DFT results

crystal; space group; system; method; remark; result
low-cristobalite SiO2(101) (single-silanol coverage: 4.9 nm⁻²); -; loss peak (mostly the O-H stretch of weakly hydrogen-bonded OH bonded to Si) in the infrared difference spectrum (after less before, reacting groups only, field normal to the surface, 20 cm-1 line width) of the step Zr-O-H* + HfCl4 → Zr-O-HfCl3* + HCl (earlier: ZrCl4 binds at O-H and loses Cl as HCl, then H2O replaces the grafted group's Cl with OH, releasing HCl (three times)), 1.6 nm² per periodic cell; r2SCAN+rVV10; "such values missed their lab check in r2SCAN+rVV10; the product may have lower forms"; ν̃_harm 3752 cm⁻¹
a-InGaZnO4 surface at a coverage of 6.9 OH/nm²; -; "band of the bend of NH bonded to C and Si (the lower in wavenumber of 2 such; one mode per cell) at the reacting site before the step O-SiH2(NHtBu)* + H2O → O-SiH2(OH)* + tBuNH2 (earlier: SiH2(NHtBu)2 binds at O-H and loses NHtBu as tBuNH2), 1.2 nm² per periodic cell"; r2SCAN+rVV10; "such values missed their lab check in r2SCAN+rVV10; one small patch, and a learned potential made the glass"; ν̃_harm 874 cm⁻¹
β-Si3N4(0001) with NH2 and NH coverages of 6.0 and 6.0 nm⁻²; -; "band of the Hf-N stretch of NH2 bonded to Hf (the lower in wavenumber of 2 such; one mode per cell) at the reacting site before the step N-HfCl(NH2)2* + NH3 → N-Hf(NH2)3* + HCl (earlier: HfCl4 binds at N-H and loses Cl as HCl, then NH3 replaces the grafted group's Cl with NH2, releasing HCl (twice)), 1.5 nm² per periodic cell"; DFT-PBEsol; "such values missed their lab check in r2SCAN+rVV10; less sure, as it couples to atoms that were held"; ν̃_harm 470 cm⁻¹
hydroxylated alpha-Al2O3 (0001) carrying 15.3 × 10¹⁴ bridging OH/cm²; -; "band of the antisymmetric deformation of CH3 bonded to N (mixed with the antisymmetric deformation of CH3 bonded to Si; 4 modes per cell) at the reacting site before the step O-H* + O-SiMe2(NMe2)* → (O)2SiMe2* + HNMe2 (earlier: SiMe2(NMe2)2 binds at O-H and loses NMe2 as HNMe2), 1.4 nm² per periodic cell"; DFT-PBEsol; such values missed their lab check in r2SCAN+rVV10; harmonic vibrational frequency (intensity-weighted average) 1426 cm⁻¹
rhombohedral LaAlO3; R-3c; H_i center, charge -1, Ci symmetry, local vibrational mode: the 2nd highest of 3; HSE06 at r2SCAN's lattice; -; vibrational wavenumber in the harmonic approximation using a cell with 80 sites and a single k point 1127 cm⁻¹
pristine Mo(110) slab; -; "band of the rock of CH2 bonded to C and Ru (mixed with the rock of CH3 bonded to C; the lower in wavenumber of 2 such; one mode per cell) at the reacting site after the step Ru(dmbd)(CO)3 → Ru(dmbd)(CO)2* + CO* (dmbd = 2,3-dimethylbutadiene), 1.1 nm² per periodic cell"; DFT-PBEsol; "such values missed their lab check in r2SCAN+rVV10; the product may have lower forms"; ν̃_harm 951 cm⁻¹
pristine Ru(0001) slab; -; "band of the skeletal bend at CH bonded to two C and Co (mixed with the antisymmetric Co-C stretch of CH bonded to two C and Co; 2 modes per cell) at the reacting site after the step CoCp(CO)2 → Co(C5H5)(CO)* + CO*, 1.0 nm² per periodic cell"; r2SCAN+rVV10; "such values missed their lab check in r2SCAN+rVV10; the product may have lower forms"; "harmonic vibrational frequency (intensity-weighted average) 594 cm⁻¹; harmonic frequency of the deuterated isotopologue (D replacing H) 524 cm⁻¹"
4H-SiC; P6_3mc; Mg_Si-C_i pair, 4H polytype, charge +1, Cs symmetry, local vibrational mode: the highest of 8, shared by the defect's Mg and C; RPBE at r2SCAN's lattice; -; ν_harm 1038 cm⁻¹